Calculated properties

DFT-r2SCAN run on monoclinic Mg₂MnO₃ [C2/m, monoclinic], point defect Ca_Mg, 1/8 substitution finished: lattice parameter along the a axis = 5.285 angstrom, unit cell dimension b = 3.069 angstrom, lattice parameter c = 7.547 angstrom, mean dopant-site bond length (CN = 6) = 2.242 angstrom, ΔV/V (per-atom volumes) = 4.038 %